First-principles data

- Sc2Pd2PBiO2 [P4mm]: DFT-r2SCAN formation energy per atom -1.80 eV atom⁻¹
- stannite Ag2CdSnS4: DFT-HSE06 formation energy per atom -0.44 eV atom⁻¹ [experimental value: Ag2CdSnS4 (phase not stated): formation enthalpy = -383.3 kJ/mol, or -0.4966 eV/atom (298 K)]
- K3In2GaO6 [C2/m]: DFT-r2SCAN formation energy per atom -1.83 eV atom⁻¹
- Mg2WO5 [Cmcm]: DFT-PBEsol formation energy per atom -2.50 eV atom⁻¹
- In3Sn2GeSb3 [R3]: DFT-PBEsol formation energy per atom 0.01 eV atom⁻¹
- NiAgC4N4 [Cmcm]: r2SCAN+rVV10 formation energy per atom 0.50 eV atom⁻¹
- HfMo3S5Te3 [P3m1]: DFT-r2SCAN (remark: doubtful: it includes the strain energy of another functional's geometry) formation energy per atom -0.77 eV atom⁻¹
- CaMg2S3 [Immm]: DFT-PBEsol formation energy per atom -1.69 eV atom⁻¹
- Li2SrSiO4 (lithium strontium orthosilicate) [I-42m]: SCAN formation energy per atom -2.97 eV atom⁻¹
- θ-Al2Cu: r2SCAN+rVV10 formation energy per atom -0.16 eV atom⁻¹ [experimental value: formation enthalpy = -9.75 kcal/mol, or -0.141 eV/atom (298 K)]
- Ag2MnSiS3Se [Cm]: DFT (LDA) formation energy per atom -0.34 eV atom⁻¹
- ordered Zr0.5Ti0.5Zn2 [F-43m]: r2SCAN+rVV10 formation energy per atom -0.34 eV atom⁻¹
- CaGeAs2 [I-42d]: OFR2 formation energy per atom -0.52 eV atom⁻¹
- Mg2Ir3Sb [P-3m1]: r2SCAN+SOC formation energy per atom -0.32 eV atom⁻¹
- NbNiCu2 [P4mm]: DFT-HSE06 formation energy per atom 0.05 eV atom⁻¹
- PdNiIn2 [Fm-3m]: DFT (LDA) formation energy per atom -0.32 eV atom⁻¹